1. AlGaMn (space group Amm2, #38), (102) face: DFT (r2SCAN) surface energy 1.42 J/m2
2. ordered Sr0.8Ca0.2O (space group C2/m, #12), (101) face: DFT (r2SCAN) surface energy 0.64 J/m2
3. AgSn4Se8 (space group R-3m), (01-15) surface: r²SCAN+rVV10 surface energy 0.41 J/m2
4. In2Nb3ZrC2 (space group P3m1, #156), (01-11) face: DFT (r2SCAN) surface energy 1.94 J/m2